Calculated properties

Task: estimate the DFT-r2SCAN result for the (001) surface of HfFeGe (space group I4/mmm) (19.7 Å film).
Answer: mean density of states in a window of roughly ±0.2 eV centred on E_F 0.554 states/eV per atom, spin polarisation of the electronic states near the Fermi level -23.35 % and maximum local spin moment 2.730 μB

Task: estimate the DFT-PBEsol result for MoWSi₂(110) (space group P4mm, #99) (11.2 Å thick layer).
Answer: mean density of states in a window of roughly ±0.2 eV centred on E_F 0.501 states/eV per atom

Task: estimate the DFT-PBEsol result for CaSr₂(110) (space group I4/mmm, #139) (5.8 Å thick layer).
Answer: mean density of states in a window of roughly ±0.2 eV centred on E_F 1.223 states/eV per atom

Q: What does MS1 give for AlAuHf(112̄0) (space group P6̄m2, #187) (4.4 Å thick layer)?
A: The mean density of states in a window of roughly ±0.2 eV centred on E_F is 0.823 states/eV per atom.

Q: What does DFT-PBEsol give for Al₂Ca₃Si₂(010) (space group Immm, #71) (8.9 Å thick layer) (remark: doubtful)?
A: The mean density of states in a window of roughly ±0.2 eV centred on E_F is 0.538 states/eV per atom.

Task: estimate the DFT-r2SCAN result for Ga₂IrTi₅(100) (space group I4/mmm, #139) (6.8 Å thick layer).
Answer: mean density of states in a window of roughly ±0.2 eV centred on E_F 1.269 states/eV per atom

Task: estimate the DFT-r2SCAN result for a sheet of PdZrMoSe6 (space group Cm) (1 layer).
Answer: mean density of states in a window of roughly ±0.2 eV centred on E_F 0.290 states/eV per atom

Q: What does DFT-PBEsol give for the (001) surface of Pt2Cu (space group Cmcm) (7.7 Å film)?
A: The mean density of states in a window of roughly ±0.2 eV centred on E_F is 1.056 states/eV per atom.

Q: What does DFT-PBEsol give for AlFeCr₂(110) (space group F4̄3m, #216) (6.0 Å thick layer) (remark: doubtful)?
A: The mean density of states in a window of roughly ±0.2 eV centred on E_F is 0.959 states/eV per atom, the spin polarisation of the electronic states near the Fermi level is -15.60 % and the maximum local spin moment is 2.505 μB.

Q: What does DFT (LDA) give for Zr2N2Te (space group P63/mmc)?
A: The mean density of states in a window of roughly ±0.2 eV centred on E_F is 0.126 states/eV per atom.

Task: estimate the BEEF-vdW result for a (001) film of BaSr (about 10 Å thick, with La for the outermost Ba).
Answer: mean density of states in a window of roughly ±0.2 eV centred on E_F 1.804 states/eV per atom

Q: What does DFT (LDA) give for Ir₂Ti(010) (space group Cmmm, #65) (11.8 Å thick layer)?
A: The mean density of states in a window of roughly ±0.2 eV centred on E_F is 0.793 states/eV per atom.